First-principles data

- dissociation of CH3CHCHC* into CH2CHCHC* and H* on Si-terminated hexagonal MoSi2(10-11): optB88-vdW//rev-vdW-DF2 (remark: the same calculation in rev-vdW-DF2 missed its lab check) activation energy from the adsorbed reactant 1.27 eV
- Si(111), with one OH on each top Si atom, reaction O-H* + AlMe3 → O-AlMe2* + CH4 (first ligand exchange), 1.15 nm² cell: HSE06-D3(BJ)//r²SCAN+rVV10 with a ωB97M-V cluster correction (remark: not checked against measurements; includes a rearrangement after desorption) desorption energy of the gas-phase product -0.21 eV
- amorphous SiO2 (OH/Si = 1/6, modeled as Si36O75H6), reaction Si-O + H2S → Si-SH + H-O of one molecule with one Si-O bond, TS for attack on Si with 4 O ligands, at one bond of length 1.63 Å selected for a low transition state, leaving O attached to 2 Si at 136° relative to the bond: r²SCAN+rVV10 (remark: the glass is a bond-switching model) Bader charge on Si at the site of attack 3.17 e, Bader charge of the leaving oxygen -1.53 e, AIM charge on the sulfur atom from the reactant molecule -0.42 e, Bader effective charge of the H atom that undergoes transfer 0.42 e
- aqueous F⁻ attack on the Si-H bond of SiH2(SiH3)-H, a cluster model of silicon, in the presence of NH4⁺, microsolvated by 3 additional H2O, c(preassociated etchant) = 1 mol/L, associative path: DLPNO-CCSD(T)/CBS//B3LYP-D4 plus ωB97M-V/SMD solvation (remark: this method missed its lab check) Gibbs free energy of the reactant complex relative to the separated reactants at 25 °C 32.8 kJ/mol, relative Gibbs energy of TS1 (Si-F formation, 25 °C, separated reactants taken as zero) 74.8 kJ/mol, G_rel of the intermediate (adduct, 25 °C, separated reactants as reference) 71.2 kJ/mol, free energy of the Si–H cleavage/H-transfer transition state TS2 at 25 °C relative to the reactants at infinite separation 98.8 kJ/mol, ΔG of the product complex vs. separated reactants (25 °C) -10.9 kJ/mol
- Mo(CH2CHCHCH2)3 + O → Mo(CH2CHCHCH2)2(CH2CHCCH2) + OH reaction with all species adsorbed on Mo(110): harmonic transition-state theory on RPBE//rev-vdW-DF2 (remark: the barrier may be far too high, as the path may not begin at the reactant's lowest pose) 200 °C forward rate constant per site at unit coverages, log10(k/s⁻¹) -12.9, 300 °C forward rate constant per site at unit coverages, log10(k/s⁻¹) -8.4, 400 °C forward rate constant per site at unit coverages, log10(k/s⁻¹) -5.2, log10(k_rev/s⁻¹) at 300 °C, per site at unit coverages -0.1
- 4H-silicon carbide, F substituting for C (FC), polytype: 4H, site: C (hexagonal), charge: +3 e: r²SCAN + T-matrix (remark: not checked against measurements; the defect's scattering is probably a little low; a charged defect's resonance can depend on the cell's size; rough, as a distortion around the defect is nearly unstable) ν_res, lowest resonant scattering frequency of phonons, sharp or broad, from phase shifts 3.6 THz
- AlP [F-43m], in shear on (111) along [-1-12], other stresses relaxed: r2SCAN meta-GGA (remark: past the first instability in r2SCAN) stiffness of the softest long-wavelength acoustic mode at a shear strain of 28% -0.2 GPa, stiffness of the softest long-wavelength acoustic mode at a shear strain of 31.5% -5.6 GPa
- SiH2N(CH3)2* dissociation into N(CH3)2* and SiH2* on the Co/Si-terminated CoSi2(110) surface: r²SCAN+rVV10//rev-vdW-DF2 (remark: not checked against measurements) ΔEr (each adsorbed species calculated separately) -0.43 eV